r²SCAN+rVV10 run on a-InGaZnO4 surface at a coverage of 6.9 OH/nm², loss peak (mostly the umbrella of CH3 bonded to C) in the infrared difference spectrum (after less before, reacting groups only, field normal to the surface, 20 cm-1 line width) of the step O-SiH2(NHtBu)* + H2O → O-SiH2(OH)* + tBuNH2 (earlier: SiH2(NHtBu)2 binds at O-H and loses NHtBu as tBuNH2), A_cell = 1.2 nm² (remark: such values missed their lab check in r2SCAN+rVV10; one small patch, and a learned potential made the glass; the product may have lower forms) finished: harmonic wavenumber = 1382 cm-1
DFT-PBEsol run on Ir [Fm-3m, no. 225], Ge randomly substituted for Ir, N_defects/N_sites = 5.8/100 finished: density of states at the Fermi level = 0.89 states/(eV atom)
DFT (r2SCAN) run on zinc-blende InP [F-43m], interstitial Pt, in the lowest form on its migration path (remark: this method missed its lab check) finished: lowest principal value of the elastic dipole (positive if it expands the crystal) (charge 0) = 4.9 eV, middle principal value of the elastic dipole (positive if it expands the crystal) (charge 0) = 5.9 eV, highest principal value of the elastic dipole (positive if it expands the crystal) (charge 0) = 7.7 eV
HSE06 ΔSCF on r²SCAN geometries run on amorphous indium zinc oxide with an atomic In:Zn ratio of 5:1, O atom (neighbours In at 2.14 Å (which has 5 O), In at 2.18 Å (6 O), In at 2.18 Å (6 O), In at 2.37 Å (6 O); 3.35 Å from the defect) at an O vacancy (charge +2; the missing O was bonded to 2 In and 1 Zn; nearest metals Zn at 2.1 Å, In at 2.5 Å, In at 2.5 Å, Zn at 2.6 Å and In at 3.4 Å) (remark: not checked against measurements; a learned potential made the glass; without the cell's charged background, about 0.2 eV higher per unit of positive charge) finished: core-level O 1s binding-energy shift (relative to its element's mean in the defect-free film) = -0.16 eV
HSE06-D3(BJ)//r²SCAN+rVV10 with a ωB97M-V cluster correction run on low-cristobalite SiO2(101) carrying 4.9 single (Q³) SiOH groups per 100 Å², reaction Zn-O-H* + LaCp3 → Zn-O-La(C5H5)2* + CpH (next cycle's ligand exchange; following O-H* + ZnMe2 → O-ZnMe* + CH4 and then O-ZnMe* + H2O → O-Zn(OH)* + CH4; the grafted Zn is bonded to one O and one OH of the surface), lateral cell size 1.63 nm² (remark: not checked against measurements; other bonds change too) finished: reaction energy (from the separated reactants to the separated products) = -1.18 eV, reaction energy (from the separated reactants to the adsorbed products, before desorption) = -1.94 eV, desorption energy of the gaseous product = 0.76 eV
HSE06 on r²SCAN geometries run on amorphous gallium zinc oxide with an atomic Ga:Zn ratio of 1:1, O atom (neighbours Ga at 1.87 Å (which has 4 O), Ga at 1.87 Å (4 O), Zn at 2.04 Å (4 O), Zn at 2.41 Å (4 O); 3.22 Å from the defect) at an O vacancy holding one H (charge -1; as H on metal; the missing O was bonded to 1 Ga and 2 Zn; nearest metals Zn at 1.5 Å, Zn at 2.1 Å, Ga at 2.7 Å, Ga at 2.9 Å and Ga at 3.4 Å) (remark: such values missed their lab check; a learned potential made the glass; metals trap two of the electrons) finished: quadrupole coupling C_Q of ¹⁷O = 2.87 MHz, field-gradient asymmetry η = 0.56
ωB97M-V//ωB97X-D3(BJ) run on gas-phase protolysis Sc(Me-amd)Cp2 + HI → Sc(Me-amd)CpI + CpH, Me-amd: N,N'-dimethylacetamidinate finished: Eckart tunneling factor at the highest transition state (100 °C) = 1.7, Eckart tunneling factor at the highest transition state (200 °C) = 1.4, Eckart tunneling factor at the highest transition state (300 °C) = 1.2, Eckart tunneling factor at the highest transition state (400 °C) = 1.2
DD-r²SCAN run on c-Si, nearest-neighbor Ge_Si–Se_Si pair, net magnetization 1 μB (q = +1), 0 μB (q = 0) finished: mass-weighted displacement ΔQ between the charge states (+1/0) = 0.37 amu^½ Å, largest displacement of an atom between the charge states (+1/0) = 0.02 Å
ωB97M-V//ωB97X-D3(BJ) run on product complex (PC) for TiH3I + H2 → TiH4 + HI (protolysis, gas phase), singlet state (remark: not checked against measurements) finished: enthalpy at 298 K relative to the separated reactants = 155.9 kJ/mol
hybrid DFT (HSE06) run on rock-salt MgO, nearest-neighbor N_O–H_i pair, charge +1, spin 1/2, about Cs symmetry, nucleus: H with 1 N at 1.02 Å and 3 Mg at 1.89 to 1.94 Å, part of the defect, 1.02 Å from the atom with the most spin finished: principal ¹H hyperfine value (smallest in size) = 4.01 MHz, principal ¹H hyperfine value (middle in size) = -47.4 MHz, principal ¹H hyperfine value (largest in size) = -89.6 MHz
B2GP-PLYP-D3(BJ)//ωB97X-D3(BJ) run on gas-phase dissociative electron attachment e⁻ + Ru(vtms)(CO)3 → Ru(vtms)(CO)2⁻ + CO, vtms: vinyltrimethylsilane (remark: not checked against measurements) finished: thermochemical threshold energy at 0 K = -0.05 eV
rev-vdW-DF2//r²SCAN+rVV10 run on hydroxylated rutile SnO2(110) with terminal OH at 4.7 nm⁻² and bridging OH at 4.7 nm⁻², reaction O-H* + GaCl3 → O-GaCl2* + HCl (first ligand exchange), lateral cell area of 1.29 nm² (remark: r2SCAN+rVV10 missed its lab check on barriers; a lower path may exist; sensitive to the slab's thickness) finished: transition-state energy (relative to the separated reactants) = -0.34 eV, reverse barrier (from the adsorbed products) = 0.22 eV
DFT (r2SCAN) run on amorphous In-Ga-Zn oxide (In:Ga:Zn = 1:3:2), Ga atom (with a share of the trapped electrons; neighbours O at 1.82, 1.86 and 2.05 Å; nearest metal In at 2.57 Å; 2.34 Å from the defect) at interstitial H (charge -1; as a hydroxyl; nearest metals Ga at 2.3 Å, Zn at 2.4 Å, Zn at 2.7 Å, In at 2.8 Å and Ga at 2.8 Å) (remark: a learned potential made the glass; metals trap two of the electrons, and in HSE06 such forms are almost never as stable as charge +1; includes a lasting rearrangement of the glass) finished: gain of s electrons in the atom's sphere (relative to the same atom without the defect) = 0.11
r²SCAN+rVV10 run on hexagonal La2O3(0001) hydroxylated to 10.0 OH groups per nm², gain peak (mostly the O-H stretch of weakly hydrogen-bonded OH bonded to Hf and two La) in the infrared difference spectrum (after less before, reacting groups only, field normal to the surface, 20 cm-1 line width) of the step O-HfCl3* + H2O → O-HfCl2(OH)* + HCl (earlier: HfCl4 binds at O-H and loses Cl as HCl), A_cell = 1.2 nm² (remark: such values missed their lab check in r2SCAN+rVV10; one of several forms of this termination; the product may have lower forms) finished: harmonic wavenumber = 3713 cm-1
DFT (r2SCAN) run on Ga vacancy near the interface of SiO2 on the polar faces of Al0.25Ga0.75N, 5.8 Å into the Al0.25Ga0.75N from interface 1, the metal face, (0001), of Al0.25Ga0.75N against SiO2, at a site bonded to 4 N, Fermi level at the VBM of Al0.25Ga0.75N, against α-Ga (remark: one site in one model; not converged with the cell's size; an unsure charge correction; not checked against measurements) finished: formation energy (charge -2) = 9.12 eV, formation energy (charge -3) = 10.76 eV
DFT (r2SCAN) run on amorphous mixed oxide of indium, gallium and zinc in the atomic proportions 3:1:2, O atom (bonded to 1 In, 1 Ga and 2 Zn; 2.91 Å from the defect) at an O vacancy (charge +2; the missing O was bonded to 2 In, 1 Ga and 1 Zn; nearest metals In at 2.0 Å, Ga at 2.1 Å, In at 2.6 Å, Zn at 2.8 Å and Zn at 3.2 Å) (remark: such values missed their lab check; a learned potential made the glass; includes a lasting rearrangement of the glass) finished: quadrupole coupling C_Q of ¹⁷O = 3.58 MHz, field-gradient asymmetry η = 0.42
r²SCAN+rVV10 run on Al3O3N (amorphous), one N2 molecule, at one cell's bottleneck, in a ring of 6 Al, 1 N and 5 O atoms, centred 0.91 Å from the nearest atom of the undisturbed glass, closest contact N to Al 2.17 Å (remark: a learned potential made the glass; bonds of the glass change; for the intact gas, which may also react with the glass) finished: length of the hop over the barrier = 3.6 Å, largest net move of an atom of the glass in the hop over the barrier = 0.9 Å, barrier of that single hop from its shallower side (at coarser settings) = 1.31 eV, barrier of that single hop from its deeper side (at coarser settings) = 2.46 eV
hybrid DFT (HSE06) run on alpha-Al2O3, point defect Rh_Al, q = +1, S = 1/2, approximately C1 symmetry finished: net spin on all the Al atoms = 0.01 electrons, net spin on all the O atoms = 0.26 electrons, net spin on all the Rh atoms = 0.73 electrons
RPBE//r²SCAN+rVV10 run on bare Ta(110) facet, reaction CCTBA → CO* + C11H10Co2O5* (dissociative adsorption), lateral cell area of 1.23 nm² (remark: r2SCAN+rVV10 missed its lab check on barriers) finished: activation barrier (from the adsorbed state) = 0.15 eV, transition-state energy (relative to the separated reactants) = -5.15 eV, reverse barrier = 0.17 eV
r²SCAN-D4/SMD//B3LYP-D4 run on the aqueous cleavage of the Si-Sn bond of SiH2(OH)-SnH3 (a cluster model of SiGeSn) by HF2⁻, 3 further explicit waters, etchant at 1 mol/L, associative path (remark: this method missed its lab check; no saddle was found, so a constrained structure stands in for it) finished: Gibbs energy of the first transition state relative to the separated reactants (Si-F forms, 25 °C) = 46.7 kJ/mol
DD-PBE0 on HSE06 geometries run on beta-Si3N4 [P63/m], B on Si's site next to Si on N's site, charge +1, spin 1/2, on the N site with 3 Si at a mean 1.73 Å, about C1 symmetry, nucleus: Si with 4 N at 1.72 to 1.75 Å, 4.04 Å from the atom with the most spin (remark: the isotropic part lacks core polarization) finished: isotropic ²⁹Si hyperfine coupling a = -19.9 MHz, axial ²⁹Si hyperfine coupling b (A∥ = a + 2b) = -2.09 MHz
PW6B95-D3(BJ)//ωB97X-D3(BJ) run on gas-phase ligand exchange ScCp2Cl + SiH3N(CH3)2 → Sc(N(CH3)2)Cp2 + SiH3Cl (remark: not checked against measurements) finished: reaction enthalpy at 298 K = 87.6 kJ/mol
binary-encounter-Bethe (BEB) theory on G0W0 levels//ωB97X-D3(BJ) run on gaseous AsH2(hmds), name: (bis(trimethylsilyl)amino)arsine (remark: not checked against measurements) finished: total electron-impact ionization cross section at 10 eV = 0.255 Å², total electron-impact ionization cross section at 12 eV = 1.46 Å², total electron-impact ionization cross section at 15 eV = 5.14 Å², total electron-impact ionization cross section at 20 eV = 13.3 Å², total electron-impact ionization cross section at 30 eV = 24.3 Å², total electron-impact ionization cross section at 50 eV = 32.3 Å²
hybrid DFT (HSE06) run on Al replacing In, plus added F, near the interface of an amorphous HfO2 layer on amorphous In2O3, 3.0 Å deep in a-In2O3, measured from interface 1 (remark: one site in one model) finished: net spin moment (charge state 0) = 1 μB, largest Hirshfeld spin of one atom, on O (charge state 0) = 0.53 μB